Calculated properties

With r2SCAN+rVV10 on rescaled PBEsol geometries, we obtain for a foreign Mg atom on the (111) crystal face of Cu [Fm-3m] (magnesium coverage of one atom per 7.6 Å of step, on unreconstructed vicinal (332) with terraces of width 11.7 Å and close-packed B steps exposing triangular microfacets) (remark: this method missed its lab check) a binding energy to the step (from its best terrace site to its best step site, positive if it gathers at steps) of 0.24 eV, a change in the step energy per length (on moving the Mg from the terrace to the step) of -32 meV/Å, a log10 of the ratio of its best step site's occupancy to its best terrace site's (dilute Boltzmann estimate at 25 °C) of 4.0, a log10 of the ratio of its best step site's occupancy to its best terrace site's (dilute Boltzmann estimate at 200 °C) of 2.5 and a log10 of the ratio of its best step site's occupancy to its best terrace site's (dilute Boltzmann estimate at 400 °C) of 1.8.

Calculations on adsorbed atomic I on the (0001) surface of Ru [P63/mmc] (unreconstructed, with the B step (close-packed, with a triangular microfacet), on the vicinal (01-19) surface with terraces 10.5 Å wide on average, between A and B steps in turn, one I per 8.1 Å of step) with r2SCAN+rVV10 on rescaled PBEsol geometries (remark: this method missed its lab check) yield a binding energy to the step (from its best terrace site to its best step site, positive if it gathers at steps) of 0.16 eV, a change in the step energy per length (on moving the I from the terrace to the step) of -19 meV/Å, a log10 of the ratio of its best step site's occupancy to its best terrace site's (dilute Boltzmann estimate at 25 °C) of 2.6, a log10 of the ratio of its best step site's occupancy to its best terrace site's (dilute Boltzmann estimate at 200 °C) of 1.7 and a log10 of the ratio of its best step site's occupancy to its best terrace site's (dilute Boltzmann estimate at 400 °C) of 1.2.

With RPBE on rescaled PBEsol geometries, we obtain for atomic H_ads on the (111) face of Co [Fm-3m] (hydrogen coverage of one atom per 7.3 Å of step, on unreconstructed vicinal (332) with terraces of width 11.3 Å and close-packed B steps exposing triangular microfacets) (remark: the same calculation in r2SCAN+rVV10 missed its lab check; the binding is too near zero to tell its sign) a binding energy to the step (from its best terrace site to its best step site, positive if it gathers at steps) of 0.04 eV, a change in the step energy per length (on moving the H from the terrace to the step) of -6 meV/Å, a log10 of the ratio of its best step site's occupancy to its best terrace site's (dilute Boltzmann estimate at 25 °C) of 0.7, a log10 of the ratio of its best step site's occupancy to its best terrace site's (dilute Boltzmann estimate at 200 °C) of 0.4 and a log10 of the ratio of its best step site's occupancy to its best terrace site's (dilute Boltzmann estimate at 400 °C) of 0.3.

Calculations on a foreign Co atom on the (111) crystal face of Pt [Fm-3m] (cobalt coverage of one atom per 8.3 Å of step, on unreconstructed vicinal (332) with terraces of width 12.8 Å and close-packed B steps exposing triangular microfacets) with LDA on rescaled PBEsol geometries (remark: the same calculation in r2SCAN+rVV10 missed its lab check) yield a binding energy to the step (from its best terrace site to its best step site, positive if it gathers at steps) of 0.08 eV, a change in the step energy per length (on moving the Co from the terrace to the step) of -9 meV/Å, a log10 of the ratio of its best step site's occupancy to its best terrace site's (dilute Boltzmann estimate at 25 °C) of 1.3, a log10 of the ratio of its best step site's occupancy to its best terrace site's (dilute Boltzmann estimate at 200 °C) of 0.8 and a log10 of the ratio of its best step site's occupancy to its best terrace site's (dilute Boltzmann estimate at 400 °C) of 0.6.